Computed values

With r2SCAN, we obtain for Heusler Pd2LiGe (space group Fm-3m) a shear modulus μ of 34 GPa and an E-modulus of 93 GPa. With r2SCAN+rVV10, we obtain for Ba2PdO3 (space group Immm) a shear modulus μ of 49 GPa and an E-modulus of 126 GPa. With PBE, we obtain for Pt3Ce (space group Pm-3m) a shear modulus μ of 65.6 GPa and an E-modulus of 175 GPa. Calculations on TaAuS2 (space group P63/mmc) with r2SCAN yield a shear modulus μ of 53 GPa and an E-modulus of 138 GPa. With r2SCAN+rVV10, we obtain for NaGeBr3 (space group Cc) a shear modulus μ of 6 GPa and an E-modulus of 15 GPa. Calculations on fluorite-type In2Pt with r2SCAN yield a shear modulus μ of 31 GPa and an E-modulus of 86 GPa. Calculations on PtPbTe (space group P213) with r2SCAN yield a shear modulus μ of 43 GPa and an E-modulus of 112 GPa. Calculations on NaAgO2 (space group Cmcm) with r2SCAN+rVV10 yield a shear modulus μ of 19 GPa and an E-modulus of 52 GPa. With r2SCAN, we obtain for MoNiN2 (space group P63/mmc) a shear modulus μ of 155.8 GPa and an E-modulus of 395 GPa. With r2SCAN, we obtain for GdAgAu (space group Imm2) a shear modulus μ of 18 GPa and an E-modulus of 50 GPa. With PBE, we obtain for cubic ZrMgF6 a shear modulus μ of 35 GPa and an E-modulus of 91 GPa. Calculations on Pb4Ba5Ra3 (space group Pm) with r2SCAN+rVV10 yield a shear modulus μ of 12 GPa and an E-modulus of 29 GPa. Calculations on YPtGa (space group Pnma) with r2SCAN yield a shear modulus μ of 33 GPa and an E-modulus of 92 GPa. Calculations on GdCl3 (space group R-3c) with r2SCAN yield a shear modulus μ of 12.5 GPa and an E-modulus of 30 GPa. Calculations on MnKCl4 (space group P-1) with r2SCAN+U+rVV10 yield a shear modulus μ of 9 GPa and an E-modulus of 24 GPa. Calculations on IrOsB2 (space group P-6m2) with r2SCAN yield a shear modulus μ of 130 GPa and an E-modulus of 347 GPa. Calculations on BiSn7Pd4 (space group P-43m) with r2SCAN yield a shear modulus μ of 15 GPa and an E-modulus of 43 GPa. Calculations on La3InB (space group Pm-3m) with r2SCAN yield a shear modulus μ of 25 GPa and an E-modulus of 63 GPa. Calculations on GaNiSc (space group Pnma) with PBE yield a shear modulus μ of 31.4 GPa and an E-modulus of 86 GPa. Calculations on Sc2Ti5B6N4 (space group R-3m) with PBE yield a shear modulus μ of 211.4 GPa and an E-modulus of 493 GPa. Calculations on Zn4Cu3Pt (space group I4/mmm) with r2SCAN yield a shear modulus μ of 46 GPa and an E-modulus of 126 GPa. With r2SCAN, we obtain for Mo3LiC2O2 (space group P63/mmc) a shear modulus μ of 161 GPa and an E-modulus of 394 GPa. With r2SCAN, we obtain for RhNbAs (space group Pnma) a shear modulus μ of 69 GPa and an E-modulus of 187 GPa. With r2SCAN+rVV10, we obtain for NaCuO (space group I4/mmm) a shear modulus μ of 25 GPa and an E-modulus of 66 GPa. Calculations on TbH2 (space group Fm-3m) with PBE yield a shear modulus μ of 51 GPa and an E-modulus of 127 GPa. With r2SCAN, we obtain for Al3CuPt2Y3 (space group P-62m) (no spin) a shear modulus μ of 45 GPa and an E-modulus of 119 GPa. Calculations on Pt2PdBa2B2 (space group C2/m) with r2SCAN yield a shear modulus μ of 47 GPa and an E-modulus of 123 GPa. With r2SCAN, we obtain for NiLiN (space group P-6m2) a shear modulus μ of 32 GPa and an E-modulus of 84 GPa. With r2SCAN, we obtain for Cu2FeSnS4 (space group I-42m) a shear modulus μ of 29 GPa and an E-modulus of 78 GPa. Calculations on BeFe2Ge2 (space group Pnma) with r2SCAN yield a shear modulus μ of 77 GPa and an E-modulus of 190 GPa. Calculations on tolbachite (CuCl2) with r2SCAN+rVV10 yield a shear modulus μ of 12 GPa and an E-modulus of 32 GPa. With r2SCAN, we obtain for ordered Cs0.5Na0.5Co2As2 (space group P4/mmm) a shear modulus μ of 30 GPa and an E-modulus of 75 GPa.